First-principles data

PBE gives a (010) surface slab of Ca<sub>2</sub>AgSi (with a thickness of about 8 Å, orientation given in the ordered crystal's own axes) an electronic density of states near the Fermi level (within about 0.2 eV) of 0.594 states/eV per atom.
PBE gives a neutral P vacancy (site 1 of 2) in B3P2Sb [P3m1] (24-atom cell, from the pure elements) a ΔE<sub>f</sub> of 3.92 eV.
LAK gives the (11-20) surface of Cs2BrCl [R-3m] (5.0 Å film) (remark: doubtful: it includes the strain energy of another functional's geometry) a surface energy per unit area of 0.22 J/m^2.
PBE gives a neutral Zr vacancy (site 2 of 2) in Zr2HfSiO8 [Cmm2] (24-atom cell) an average displacement of first-nearest-neighbor atoms away from the defect site of 0.148 Å and a largest atomic shift in the host crystal of 0.214 Å.
LDA gives an ultrathin sheet of Sn2AsBr [Pmn21, orthorhombic] (1 layer) an electron affinity (EA) of 4.83 eV.
PET-OMat-S (machine-learned potential) predicts that In<sub>4</sub>AlP<sub>5</sub> [R3m, No. 160] has a lowest optical-branch frequency at the BZ center (negative for an imaginary mode) of 40.02 cm^-1.
MACE-MPA-0 (machine-learned potential) gives the (110) surface of ScInAl2N4 [Imma] (8.7 Å film) a surface energy per unit area of 0.85 J/m^2.
PBE+D4 gives a neutral S vacancy (5-fold site) in covellite CuS [P63/mmc] (36-atom cell, S-rich) (remark: doubtful: it includes the strain energy of another functional's geometry) a ΔE<sub>f</sub> of 3.14 eV.
PBE gives the (10-10) surface of 2H-SiC [P63mc] (13.4 Å film, hydrogen-capped) an excess energy per unit surface area vs. the bulk and free H<sub>2</sub> molecules of -0.046 J/m^2.
PBE predicts that the (110) surface of Ta2O5 [Cmmm] (11.1 Å film) has an ionization potential (IP) of 6.51 eV.
MACE-MPA-0 (machine-learned potential) gives Au3CuSn4 [C2/m] a lowest optical-branch frequency at the BZ center (negative for an imaginary mode) of 33.32 cm^-1.
PBE predicts that Ti<sub>4</sub>Al<sub>2</sub>CN [P-3m1, No. 164] has an electronic density of states near the Fermi level (within about 0.4 eV) of 0.441 states/eV per atom.
PET-MAD-S 1.6 (machine-learned potential) gives the (11-20) surface of AuInTe2 [P3m1] (4.5 Å film) a surface energy per unit area of 0.15 J/m^2.
LDA predicts that the point defect V<sub>As</sub><sup>0</sup> (site 1 of 5) in Al<sub>6</sub>PAs<sub>5</sub> [P3m1, No. 156] (36-atom supercell, referenced to the pure elements) has a ΔE<sub>f</sub> of 3.91 eV.
LDA predicts that a 2D form of hexagonal gallium(II) telluride [P6<sub>3</sub>/mmc, No. 194] (2 layers thick) has an electron affinity (EA) of 4.21 eV.
r2SCAN gives 1T-titanium diselenide (remark: doubtful: it includes the strain energy of another functional's geometry) a formation energy of -1.27 eV per atom.
PBE predicts that the point defect Mg<sub>Cd</sub><sup>0</sup> in MgCdSSe [P3m1, No. 156] (36-atom supercell, referenced to the pure elements) has a ΔE<sub>f</sub> of -1.39 eV.
MACE-MPA-0 (machine-learned potential) predicts that the (010) surface of Y2Sc3N5 [Immm] (9.4 Å film) has a surface energy per unit area of 1.15 J/m^2.
HSE06@PBE predicts that the (11-20) face of CdZnS<sub>2</sub> [R3m, No. 160] (7.9 Å thick film) has an ionization potential (IP) of 6.78 eV.
optB88-vdW predicts that the (110) face of CsCl-type nickel monoaluminide (4.1 Å thick film) has a surface energy per unit area of 1.70 J/m^2.
SevenNet-0 (machine-learned potential) predicts that NiSnSb<sub>2</sub> [R3m, No. 160] has a bulk modulus B of 50 GPa.
RPBE predicts that the (110) face of TaWMo [Fmm2, No. 42] (5.3 Å thick film) has a workfunction of 3.61 eV.
LDA gives Ga<sub>5</sub>AlAs<sub>6</sub> [R3, No. 146] a calculated HOMO-LUMO gap of 0.187 eV.
PET-OMAD-S+D3(BJ) (machine-learned potential) predicts that the (11-20) surface of Na3Li3Bi2 [P-6m2] (10.4 Å film) has a surface energy per unit area of 0.58 J/m^2.
PET-OMAD-S (machine-learned potential) gives the (100) surface of HfO2 [Pca21] (5.2 Å film) a surface energy per unit area of 1.33 J/m^2.
LDA (VWN) predicts that a sheet of PtS2 [P-3m1] (3 layers) has a hole effective mass (harmonic mean over directions) of 1.048 m₀.
LDA predicts that the (110) face of chalcopyrite silver aluminum diselenide (4.2 Å thick film) has an electron affinity (EA) of 3.64 eV.
r2SCAN predicts that the (010) surface of In2GaAl2P5 [Cm] (6.0 Å film) (remark: doubtful: it includes the strain energy of another functional's geometry) has a surface energy per unit area of 0.91 J/m^2.
PBEsol gives Li<sub>2</sub>AlGa<sub>2</sub>As [P3m1, No. 156] an atomic volume of 17.9 Å3/atom.
PET-OMat-S (machine-learned potential) gives Ni2Al5 [R-3m] an atomic volume of 14.2 Å3/atom.
PBEsol predicts that S substituting for F in PbF2 [R-3m] (under -3% of biaxial strain in the (111) plane, 1 in 16) has a total spin moment per cell of 1 μ_B and a maximum spin magnetic moment on a single atom of 0.324 μ_B.
r2SCAN predicts that the (100) face of monoclinic cobalt monogermanide (17.1 Å thick film) has an electronic density of states near the Fermi level (within about 0.2 eV) of 0.591 states/eV per atom.